Calculated properties

compound	symmetry	functional	remark	ΔH_mix from the Fm-3m end members Pt and Au [meV atom⁻¹]
Pt5Au3	I4/mmm	DFT (PBE)	doubtful	57.12
PtAu	P4/mmm	PET-OMAD-S (machine-learned potential)	-	73.07
Pt3Au	Pm-3m	DFT (PBE)	doubtful: it includes the strain energy of another functional's geometry	69.14